Simulation summary

Within r²SCAN+rVV10, the band of the Hf-O stretch of OH bonded to Hf (mixed with the bend of OH bonded to Hf; the 3rd highest in wavenumber of 3 such; 2 modes per cell) at the reacting site before the step Hf-O-H* + InMe3 → Hf-O-InMe2* + CH4 (earlier: HfCl4 binds at O-H and loses Cl as HCl, then H2O replaces the grafted group's Cl with OH, releasing HCl (three times)) on low-cristobalite SiO2(101) (single-silanol coverage: 4.9 nm⁻²) (simulation cell of 1.6 nm²) (remark: such values missed their lab check in r2SCAN+rVV10) is found to have a harmonic wavenumber (intensity-weighted mean) of 546 cm-1 and a harmonic wavenumber with D in place of H of 496 cm-1.